crystal  case  method  remark  result
adlayer of atomic I on Si-terminated MnP-type RhSi(011) (axes b < a < c)  1.58 nm² cell  rev-vdW-DF2  not checked against measurements  E_f per adsorbate at 0.6 nm⁻² (average, referenced to I2(g)) -1.45 eV; E_f per adsorbate at 2.5 nm⁻² (average, referenced to I2(g)) -1.44 eV; E_f per adsorbate at 3.8 nm⁻² (average, referenced to I2(g)) -1.47 eV; E_f per adsorbate at 5.1 nm⁻² (average, referenced to I2(g)) -1.46 eV; E_f per adsorbate at 6.3 nm⁻² (average, referenced to I2(g)) -1.39 eV; E_f per adsorbate at 7.6 nm⁻² (average, referenced to I2(g)) -1.33 eV
adlayer of Cp on Si-terminated C54-TiSi2(111)  1.36 nm² cell  optB88-vdW//rev-vdW-DF2  not checked against measurements  average formation energy per adsorbed species at 1.5 per square nanometre, relative to CH4 and H2 in the gas phase 5.40 eV; average formation energy per adsorbed species at 2.2 per square nanometre, relative to CH4 and H2 in the gas phase 5.46 eV; average formation energy per adsorbed species at 2.9 per square nanometre, relative to CH4 and H2 in the gas phase 5.48 eV; average formation energy per adsorbed species at 3.7 per square nanometre, relative to CH4 and H2 in the gas phase 5.56 eV; average formation energy per adsorbed species at 4.4 per square nanometre, relative to CH4 and H2 in the gas phase 5.68 eV
NH adlayer on Si-terminated TaSi2(10-12)  1.53 nm² cell  optB88-vdW//rev-vdW-DF2  not checked against measurements; the surface itself rearranges; lies above a mixture of thinner and denser layers in rev-vdW-DF2  average formation energy per adsorbed species at 7.9 per square nanometre, relative to NH3 and H2 in the gas phase -0.76 eV
adlayer of dmap on Ni/Si-terminated NiSi(111)  1.54 nm² cell, dmap: 1-dimethylamino-2-propoxide  r2SCAN+rVV10//rev-vdW-DF2  not checked against measurements; a forced packing, past saturation  ΔEf per adsorbate at θ = 4.5 nm⁻² (ref. CH4(g), H2O(g), NH3(g), H2(g)) 4.06 eV